DFT results

crystal  symmetry  method  result
C19H14NP  P-1  r2SCAN+rVV10  shear modulus 4.1 GPa; Young's modulus 11.0 GPa; Poisson ratio 0.33; density 1.34 g/cm³; hydrostatic bulk modulus 10.7 GPa; universal anisotropy index 2.1
CuWO₄  P2₁/c  r2SCAN  hole mass (along [101]) 3.8 m_e; hole mass (at 2° from [10−1]) 11 m_e; hole mass (along b) 12 m_e